Compound	Symmetry	Case	Theory	Result
(0 1 3)-oriented La2Pt surface	Pnma, No. 62	-	r2SCAN	electron work function 2.54 eV
Ti7In2Ga2B8	Pmn21	(010) surface	PBEsol	electron work function 4.38 eV
BaCsF12K2LiMg3	Cmcm, No. 63	-	r²SCAN+rVV10	shear modulus 36 GPa; Young's modulus of elasticity 92 GPa
RbHf4Ta2N9	P-1	-	r2SCAN	formation energy -1.54 eV/atom